DFT results

[harmonic transition-state theory on RPBE//rev-vdW-DF2] the reaction Ru(cyclo[CH2CHCHCHCHCH])(CO)3* → Ru(CO)3* + cyclo[CH2CHCHCHCHCH]* on Ru(0001) (remark: the saddle is mainly another motion than the bond's breaking): base-10 logarithm of the forward reaction rate constant in s⁻¹ at 200 °C = 13.0, base-10 logarithm of the forward reaction rate constant in s⁻¹ at 300 °C = 13.1, base-10 logarithm of the forward reaction rate constant in s⁻¹ at 400 °C = 13.1, log10 k_b (s⁻¹ per site, unit coverages) at 300 °C = 4.1
[harmonic transition-state theory on RPBE//rev-vdW-DF2] conversion of surface-bound CH3C(CH2)CH2 to tmm and atomic hydrogen adsorbates on copper (111), tmm: trimethylenemethane: base-10 logarithm of the forward reaction rate constant in s⁻¹ at 200 °C = 0.7, base-10 logarithm of the forward reaction rate constant in s⁻¹ at 300 °C = 2.7, base-10 logarithm of the forward reaction rate constant in s⁻¹ at 400 °C = 4.2, log10 k_b (s⁻¹ per site, unit coverages) at 300 °C = 7.4